- SnSi3O8 (No. 3): DFT-PBEsol average bond length from Si to its 6 closest atoms 1.813 angstrom